Calculated properties

formula & space group & theory & result \\
\hline
Ba3Ga3Si2AsO14 & P321 & r²SCAN & theoretical density 5.18 g/cm3; energy relative to the most stable decomposition products 20 meV atom⁻¹; E_coh 5.54 eV per atom \\
ordered Ge0.5Si0.5 & P63mc & r²SCAN & atomic volume 21.3 Å3/atom \\
chalcopyrite ZnSiP2 & I-42d & r²SCAN & magnetic moment 0.00 μB per atom \\
α-Hg2MoO4 & C2/c & r²SCAN+D4 & sliding energy barrier 26.11 meV Å⁻²; energy barrier for interlayer sliding at the more resistant gap if two exist 26.11 meV Å⁻² \\